Task: estimate the DFT-r2SCAN result for orthorhombic Hf2K2O5 [Pnna].
Answer: shear modulus 47 GPa and Young's modulus 122 GPa

Q: What does r2SCAN+U+rVV10 give for triclinic CuMgO7P2 [P-1]?
A: The shear modulus is 46 GPa and the Young's modulus is 114 GPa.

Q: What does r2SCAN+rVV10 give for chalcopyrite P2SnZn?
A: The shear modulus is 44 GPa and the Young's modulus is 110 GPa.

Task: estimate the r2SCAN+rVV10 result for NaCl-type AsY.
Answer: shear modulus 59 GPa and Young's modulus 143 GPa

Task: estimate the DFT-PBEsol result for orthorhombic AsNV3 [Cmcm].
Answer: shear modulus 81 GPa and Young's modulus 217 GPa

Q: What does DFT-r2SCAN give for K3Zn2O4 [C2/c]?
A: The shear modulus is 18 GPa and the Young's modulus is 47 GPa.

Q: What does DFT-r2SCAN give for CaCu5-type Fe5Y?
A: The shear modulus is 60 GPa and the Young's modulus is 155 GPa.

Q: What does DFT-r2SCAN give for TiV2B4 [Immm]?
A: The shear modulus is 252 GPa and the Young's modulus is 580 GPa.

Q: What does r2SCAN+rVV10 give for stannite-type Cu2GeSe4Zn?
A: The shear modulus is 30 GPa and the Young's modulus is 79 GPa.

Q: What does r2SCAN+rVV10 give for perovskite BiO3Sr?
A: The shear modulus is 56 GPa and the Young's modulus is 146 GPa.

Q: What does r2SCAN+rVV10 give for orthorhombic BiSc4Se3 [Pmmm]?
A: The shear modulus is 45 GPa and the Young's modulus is 113 GPa.

Q: What does DFT-r2SCAN give for orthorhombic Ir3Zn5 [Cmmm]?
A: The shear modulus is 65 GPa and the Young's modulus is 175 GPa.

Task: estimate the r2SCAN+rVV10 result for orthorhombic As24Cd11Fe [C222].
Answer: shear modulus 22 GPa and Young's modulus 57 GPa

Task: estimate the DFT-r2SCAN result for orthorhombic GaGeSc2 [Amm2].
Answer: shear modulus 64 GPa and Young's modulus 156 GPa

Q: What does DFT-r2SCAN give for orthorhombic Ag3AsSe4 [Pmn2_1]?
A: The shear modulus is 11 GPa and the Young's modulus is 30 GPa.

Task: estimate the r2SCAN+rVV10 result for monoclinic BaP2 [P2_1/c].
Answer: shear modulus 24 GPa and Young's modulus 60 GPa